First-principles data

formula & space group & functional & computed E$_g$ (direct) [eV] & experimental value \\
\hline
ZrPd$_2$O$_6$ & No. 162 & HSE06 & 2.752 & - \\
boron monoselenide (BSe) & No. 166 & r2SCAN+D4 & 3.280 & - \\
chalcopyrite CdSnP2 & I-42d & HSE12 & 1.432 & band gap = 1.17 eV (chalcopyrite, direct, lowest interband transition A) \\
NaH$_2$SI & No. 51 & HSE06 & 4.812 & - \\